DFT results

- rhombohedral In2O3 (indium sesquioxide) in R-3, rhombohedral: GW (G₀W₀@HSE06) computed smallest direct gap 3.056 eV; vs experimental value: In2O3 (Ia-3): band gap 2.6 eV
- orthorhombic gallium aluminum antimonide (GaAl5Sb6) in C222, orthorhombic: HSE computed smallest direct gap 1.588 eV
- BiTeF in P63mc, -2% biaxial strain in the (0001) plane: HSE computed smallest direct gap 2.237 eV, energy relative to the unstrained cell 6.040 meV/atom, mean in-plane stress, positive in tension -1.694 GPa
- rhombohedral AgAlS2 (silver aluminum disulfide) in R-3m, rhombohedral: GGA-PBEsol computed smallest direct gap 2.206 eV; vs experimental value: AgAlS2 (chalcopyrite, I-42d): band gap 3.13 eV